Simulation summary

DFT-LDA predicts that neutral oxygen at an interstitial site (O(i)) in tetragonal Al3Ga2P5 (I-4m2, no. 119) (supercell size: 50 atoms, reference: pure elements) (remark: doubtful: it includes the strain energy of another functional's geometry) has an E_form of -2.4 eV. r²SCAN predicts that a neutral antimony antisite on the nickel site (Sb(Ni)) (site 1 of 3) in tetragonal Ni6Sb (P4/mmm, no. 123) (in the antimony-rich limit, using a cell of 28 atoms) has an E_form of 0.4 eV. GAM gives a neutral vacancy on the barium sublattice (V(Ba)) (site 1 of 2) in tetragonal CaBa3F8 (I4/mmm, no. 139) (supercell size: 24 atoms, reference: pure elements) an E_form of 12.9 eV. GGA-PBEsol gives a neutral vacancy on the gallium sublattice (V(Ga)) in orthorhombic GaMg3 (Pmmn, no. 59) (in the gallium-rich limit, using a cell of 32 atoms) an E_form of 1.2 eV. vdW-DF gives a neutral lanthanum antisite on the palladium site (La(Pd)) in tetragonal InPd2La2 (P4/mbm, no. 127) (supercell size: 30 atoms, reference: pure elements) (remark: doubtful: it includes the strain energy of another functional's geometry) an E_form of 3.7 eV. r²SCAN gives a neutral tin antisite on the palladium site (Sn(Pd)) (site 5 of 5) in tetragonal Sn3Pd12Ti (P4/mmm, no. 123) (supercell size: 32 atoms, reference: pure elements) an E_form of 1.1 eV. HSE predicts that a neutral Nb-on-Ta antisite (site 1 of 2) in HfTa2Nb5N8 (P1) (32-atom cell, from the pure elements) (remark: doubtful: it includes the strain energy of another functional's geometry) has an E_form of -0.2 eV. AM05 predicts that a neutral vacancy on the indium sublattice (V(In)) in orthorhombic AlInPSb (Pmc2_1, no. 26) (supercell size: 32 atoms, reference: pure elements) (remark: doubtful: it includes the strain energy of another functional's geometry) has an E_form of 2.1 eV. r²SCAN gives a neutral vacancy on the nitrogen sublattice (V(N)) (next to 3 Mo, 2 Ta and 1 W) in monoclinic Mo2WTaN4 (C2, no. 5) (supercell size: 24 atoms, reference: pure elements) an E_form of 1.3 eV. r2SCAN+D3(BJ) gives a neutral vacancy on the oxygen sublattice (V(O)) (site 7 of 8) in monoclinic ZnMg7O8 (Cm, no. 8) (supercell size: 32 atoms, reference: pure elements) an E_form of 6.8 eV. HSE gives a neutral Br vacancy in KNaHg2Br6 (R-3) (40-atom cell, from the pure elements) (remark: doubtful: it includes the strain energy of another functional's geometry) an E_form of 1.7 eV. vdW-DF-C09 predicts that a neutral Cu interstitial in LaCu4AsP2 (P4/nmm) (32-atom cell, from the pure elements) (remark: doubtful: it includes the strain energy of another functional's geometry) has an E_form of 0.4 eV.